Within DFT (PBEsol), Sn substituting for Nb in Ti2NbN3 (I4/mmm) (1 in 5) is found to have a DOS near EF (about ±0.4 eV) of 0.436 states/eV per atom.
Neutral V_Zn in Zn4GeSiO8 (No. 82) (28-atom cell, from the pure elements) was studied in MACE-MPA-0 (machine-learned potential), where its ΔEf equals 5.68 eV.
A (010) slab of mohite (dicopper tin trisulfide) (5.7 Å film) was studied in DFT (PBE) (remark: doubtful), where its workfunction equals 4.81 eV.
Within r2SCAN+D4, a (11-20) slab of Li4AgCuSb2 (No. 160) (4.6 Å film) is found to have a conduction band minimum below the vacuum level of 2.66 eV.